RuCuAl2 (Cm); DFT-PBEsol; mean distance from the Ru site to its 13 nearest neighbours 2.722 Å